{"formula": "PtCu2Al3", "sg": "Fmm2", "xc": "PBEsol", "V/N [Å³/atom]": 14.0}